With DFT-r2SCAN, we obtain for Ti solute at the Σ5(310)[001] STGB in fcc Ir (one Ir atom replaced by solute per 0.94 nm² of GB, 2.3 Å from the boundary plane) (remark: this method missed its lab check) a segregation energy ΔE_seg from a bulk Ir substitutional site (negative if bound) of -0.02 eV.